Simulation summary

Compound, Space group, Functional, Result
Zn2Pt2Mg, #12, DFT-r2SCAN, imaginary part of the dielectric constant due to interband transitions at 0.5 eV 37; imaginary part of the dielectric constant due to interband transitions at 0.75 eV 30; imaginary part of the dielectric constant due to interband transitions at 1 eV 22; imaginary part of the dielectric constant due to interband transitions at 1.25 eV 16; imaginary part of the dielectric constant due to interband transitions at 1.5 eV 17; imaginary part of the dielectric constant due to interband transitions at 2 eV 11
Al4PdCoY2, #38, DFT-r2SCAN, imaginary part of the dielectric constant due to interband transitions at 0.5 eV 51; imaginary part of the dielectric constant due to interband transitions at 0.75 eV 33; imaginary part of the dielectric constant due to interband transitions at 1 eV 20; imaginary part of the dielectric constant due to interband transitions at 1.25 eV 22; imaginary part of the dielectric constant due to interband transitions at 1.5 eV 26; imaginary part of the dielectric constant due to interband transitions at 2 eV 18
SnLa2SrC, #123, DFT-r2SCAN, imaginary part of the dielectric constant due to interband transitions at 3 eV 13; imaginary part of the dielectric constant due to interband transitions at 5 eV 5.4
Ga2AgRhLa, #129, DFT-r2SCAN, imaginary part of the dielectric constant due to interband transitions at 0.5 eV 75; imaginary part of the dielectric constant due to interband transitions at 0.75 eV 45; imaginary part of the dielectric constant due to interband transitions at 1 eV 37; imaginary part of the dielectric constant due to interband transitions at 1.25 eV 26; imaginary part of the dielectric constant due to interband transitions at 1.5 eV 25; imaginary part of the dielectric constant due to interband transitions at 2 eV 15
IrSnAs, P21/c, DFT-r2SCAN, imaginary part of the dielectric constant due to interband transitions at 3 eV 18; imaginary part of the dielectric constant due to interband transitions at 5 eV 12
AlZn2Ni5, #139, DFT-r2SCAN, imaginary part of the dielectric constant due to interband transitions at 3 eV 8.3; imaginary part of the dielectric constant due to interband transitions at 5 eV 9.1
SmAlGe, I41md, DFT-r2SCAN, imaginary part of the dielectric constant due to interband transitions at 0.5 eV 60; imaginary part of the dielectric constant due to interband transitions at 0.75 eV 55; imaginary part of the dielectric constant due to interband transitions at 1 eV 44; imaginary part of the dielectric constant due to interband transitions at 1.25 eV 28; imaginary part of the dielectric constant due to interband transitions at 1.5 eV 25; imaginary part of the dielectric constant due to interband transitions at 2 eV 21
Sr3Au2Al4, C2/m, DFT-r2SCAN, imaginary part of the dielectric constant due to interband transitions at 0.5 eV 48; imaginary part of the dielectric constant due to interband transitions at 0.75 eV 41; imaginary part of the dielectric constant due to interband transitions at 1 eV 27; imaginary part of the dielectric constant due to interband transitions at 1.25 eV 27; imaginary part of the dielectric constant due to interband transitions at 1.5 eV 21; imaginary part of the dielectric constant due to interband transitions at 2 eV 6.9
Au2Mg2Sb, #127, DFT-r2SCAN, imaginary part of the dielectric constant due to interband transitions at 0.5 eV 86; imaginary part of the dielectric constant due to interband transitions at 0.75 eV 67; imaginary part of the dielectric constant due to interband transitions at 1 eV 35; imaginary part of the dielectric constant due to interband transitions at 1.25 eV 24; imaginary part of the dielectric constant due to interband transitions at 1.5 eV 17; imaginary part of the dielectric constant due to interband transitions at 2 eV 28
Au3Ca4Si, #25, DFT-r2SCAN, imaginary part of the dielectric constant due to interband transitions at 0.5 eV 61; imaginary part of the dielectric constant due to interband transitions at 0.75 eV 43; imaginary part of the dielectric constant due to interband transitions at 1 eV 29; imaginary part of the dielectric constant due to interband transitions at 1.25 eV 17; imaginary part of the dielectric constant due to interband transitions at 1.5 eV 10; imaginary part of the dielectric constant due to interband transitions at 2 eV 12
SnZr2Hf, #123, DFT-r2SCAN, imaginary part of the dielectric constant due to interband transitions at 0.5 eV 70; imaginary part of the dielectric constant due to interband transitions at 0.75 eV 55; imaginary part of the dielectric constant due to interband transitions at 1 eV 43; imaginary part of the dielectric constant due to interband transitions at 1.25 eV 38; imaginary part of the dielectric constant due to interband transitions at 1.5 eV 29; imaginary part of the dielectric constant due to interband transitions at 2 eV 12
Nb3Hf, #63, DFT-r2SCAN, imaginary part of the dielectric constant due to interband transitions at 0.5 eV 149; imaginary part of the dielectric constant due to interband transitions at 0.75 eV 83; imaginary part of the dielectric constant due to interband transitions at 1 eV 49; imaginary part of the dielectric constant due to interband transitions at 1.25 eV 31; imaginary part of the dielectric constant due to interband transitions at 1.5 eV 21; imaginary part of the dielectric constant due to interband transitions at 2 eV 13